Crystal & Space group & Case & Theory & Remark & Result \\
\hline
HgPbSeTe & P6$_{3}$mc, no. 186 & +0.8% biaxial strain in the (0001) plane & HSE06 hybrid DFT & - & computed smallest direct gap 0.970 eV \\
calcite-type zinc carbonate & - & +1.5% uniaxial strain along [1-100], other dimensions held & PET-MAD-S 1.6 (machine-learned potential) & - & E(ε) − E(0) 1.566 meV/atom; uniaxial tensile stress (negative in compression) 3.526 GPa \\
cesium sodium lanthanum chloride & P4/mmm, no. 123 & - & DFT-LDA & - & computed smallest direct gap 3.650 eV \\
ordered In$_{0.5}$Ga$_{0.5}$P$_{0.625}$As$_{0.375}$ & P1, no. 1 & - & PET-MAD-S 1.6 (machine-learned potential) & - & formation enthalpy -0.41 eV atom⁻¹ \\
ordered GaSb$_{0.75}$P$_{0.25}$ & P$\bar{4}$3m, no. 215 & on the lattice of In4Sb3P & DFT (PBEsol) & - & bulk modulus 18 GPa \\
CdZnSSe & P3m1 & +1.5% biaxial strain in the (0001) plane & DFT (PBEsol) & - & m$_{h}$* (harmonic average over directions) 0.293 m₀; E(ε) − E(0) 3.020 meV/atom; avg. in-plane stress (+ = tension) 1.513 GPa \\
AlO$_{3}$V & R$\bar{3}$, no. 148 & - & PBE+U & doubtful: it includes the strain energy of another functional's geometry & total-energy difference E − E_R32 -143.3 meV/atom \\
CrF$_{6}$K$_{2}$Mg & I4/mmm, no. 139 & at 10 GPa & CHGNet 0.3.0 (machine-learned potential) & - & average volume per atom 12.7 Å^3/atom \\
alpha-lithium nitride & - & -1% biaxial strain in the (0001) plane & HSE06 hybrid DFT & - & computed smallest direct gap 2.212 eV \\
TiNiSi4 & Amm2 & at 2 GPa & DFT (PBE) & - & maximum first-shell Ni–neighbour separation r$_{max}$ 2.742 Å; volumetric strain -1.708 % \\
ordered Sc$_{2}$IrIn$_{0.5}$Al$_{0.5}$ & Pmmm, no. 47 & - & DFT (PBEsol) & - & average DOS within approximately ±0.2 eV of the Fermi level 0.562 states/eV per atom \\
BGaNSb & Pmm2, no. 25 & at 6 GPa & rev-vdW-DF2 & - & average volume per atom 15.0 Å^3/atom \\